Calculated properties

r2SCAN+rVV10 run on CoNi7Si4 (P-3m1) finished: volume = 10.5 Å³ per atom
PBEsol run on Li2GeMoO6 (R-3), at 2 GPa finished: theoretical smallest direct gap = 2.610 eV
LDA run on WReS3Se, two-dimensional crystal, uniaxial strain of +3% in the sheet plane, transverse to the shortest primitive vector finished: density of states within about 0.2 eV of the Fermi level = 0.525 states/eV per atom
PW91 run on BiTaO4 (I4_1/a) finished: theoretical band gap = 3.38 eV [measured: BiTaO4 (phase not stated): band gap = 2.7 eV]
PET-OMat-S (machine-learned potential) run on NbW4 (Fmmm), -1% [010] uniaxial strain finished: energy relative to the unstrained cell = 1.514 meV/atom, uniaxial stress, positive in tension = -2.965 GPa
PBE run on NbWGeSi3 (Amm2), +2.4% equibiaxial strain in (100) finished: density of states within about 0.2 eV of the Fermi level = 0.280 states/eV per atom, energy relative to the unstrained cell = 23.25 meV/atom, mean in-plane stress, positive in tension = 9.896 GPa
PBEsol run on BaAg2ZrTe4 (Cmm2) (remark: without LO-TO splitting) finished: highest zone-center phonon frequency = 245 cm⁻¹
PBEsol run on V3RuCo2Si3 (Imm2), -1.2% equibiaxial strain in (001) finished: volume = 13.7 Å³ per atom
LDA run on CdZn3S2Te2 (P-4m2), -1.6% equibiaxial strain in (001) finished: energy relative to the unstrained cell = 2.642 meV/atom, mean in-plane stress, positive in tension = -1.112 GPa
PET-OMat-S (machine-learned potential) run on CuZnS2 (P-4m2) finished: lowest optical phonon at the zone centre (negative if imaginary) = 89.58 cm⁻¹
PBEsol run on HfSiC2 (P63mc) finished: theoretical band gap = 0.95 eV
PET-OMAD-S (machine-learned potential) run on AuAg3 (Pm-3m), on the lattice of AuZn3 finished: shear modulus (Hill average) = 74.74 GPa, Young's modulus (Hill average) = 204.0 GPa, elastic constant C11 = 311.5 GPa, elastic constant C12 = 220.6 GPa, elastic constant C44 = 104.3 GPa, Poisson's ratio (Hill average) = 0.364